2×1-reconstructed Ge(100) with SH and H sharing each dimer and no alternation of the SH side along the row, reaction S-H* + Si2Cl6 → S-Si(SiCl3)Cl2* + HCl (first ligand exchange; SiCl3 = trichlorosilyl), lateral cell area of 1.28 nm²; transition-state theory on ωB97M-V//r2SCAN+rVV10 (remark: r2SCAN+rVV10 missed its lab check on barriers); log10 of the rate constant in s⁻¹ from the adsorbed state at 300 °C 4.2; log10 of the rate constant in s⁻¹ from the adsorbed state at 400 °C 5.3